Computed values

PtPdNi2Si2Ge2 in Pm by DFT (PBE) (remark: doubtful: it includes the strain energy of another functional's geometry) => formation energy per atom -0.4 eV atom⁻¹
HfSnGeSiO8 in P-1 by DFT (r2SCAN) => formation energy per atom -2.5 eV atom⁻¹
Zr3Pd4Si2 in P-62m by DFT (PBE) (remark: doubtful: it includes the strain energy of another functional's geometry) => formation energy per atom -0.8 eV atom⁻¹
Ga4Al2Sb2PN3 in Pm by PET-MAD-S 1.6 (machine-learned potential) => formation energy per atom -0.3 eV atom⁻¹